Calculations on Pd$_{3}$Ni$_{3}$GeSi$_{2}$ in P$\bar{6}$ (biaxially strained by +0.5% in the (0001) plane) with SevenNet-l3i5 (machine-learned potential) yield an atomic volume of 13.1 Å³ per atom.

With DFT (PBEsol), we obtain for ordered Hf$_{0.5}$Ti$_{0.5}$N in P3m1 (uniaxial strain ∥ [1$\bar{1}$00]: +0.5%) a DOS within ~0.4 eV of E$_{F}$ of 0.347 states/eV per atom, an energy relative to the unstrained structure of 0.295 meV/atom and a uniaxial tensile stress (negative in compression) of 2.088 GPa.